Computed values

## addition channel of the gas-phase VOCl3 + HCl reaction leading to V(OH)Cl4
transition-state theory with Eckart tunneling on ωB97M-V//ωB97X-D3(BJ) results
remark: not checked against measurements; may be far slower at low pressure
log10 of the reaction probability per collision (100 °C, high-pressure limit): -21.3
log10 of the reaction probability per collision (200 °C, high-pressure limit): -17.7
log10 of the reaction probability per collision (300 °C, high-pressure limit): -15.3
log10 of the reaction probability per collision (400 °C, high-pressure limit): -13.6

## gas-phase reaction SiCl3(CH2CH2CH3) + Si(OOH)(OSiH3)3 → Si(OSiH3)3(OOSiCl2(CH2CH2CH3)) + HCl, second reactant: a molecular model of a hydroperoxide; surface modeled: silica
transition-state theory with Eckart tunneling on ωB97M-V//ωB97X-D3(BJ) results
remark: not checked against measurements
log10 of the reaction probability per collision (100 °C, high-pressure limit): -19.6
log10 of the reaction probability per collision (200 °C, high-pressure limit): -17.2
log10 of the reaction probability per collision (300 °C, high-pressure limit): -15.6
log10 of the reaction probability per collision (400 °C, high-pressure limit): -14.5

## bare Mo(110), reaction MoOCl4 → MoOCl3* + Cl* at a full inhibitor layer of trimethoxy(propyl)silane (bound by Si(nPr)(OMe)3 → SiC5H13O2* + CH2O* + ½ H2; 2.0 per nm²), less one molecule per cell,, 1.54 nm² cell, gas at 10 Pa
transition-state theory on optB88-vdW//r2SCAN+rVV10 results
remark: not checked against measurements; an upper limit; with estimated vibrations
log10 of the reaction probability per collision (400 °C): 0.0

## abstraction NiCl2(g) + CH3(g) → NiCl(g) + CH3Cl(g)
transition-state theory with Eckart tunneling on ωB97M-V//ωB97X-D3(BJ) results
remark: not checked against measurements; overstated, as the saddle lies below the reactants
log10 of the reaction probability per collision (100 °C, high-pressure limit): -0.1
log10 of the reaction probability per collision (200 °C, high-pressure limit): -0.5
log10 of the reaction probability per collision (300 °C, high-pressure limit): -0.9
log10 of the reaction probability per collision (400 °C, high-pressure limit): -1.3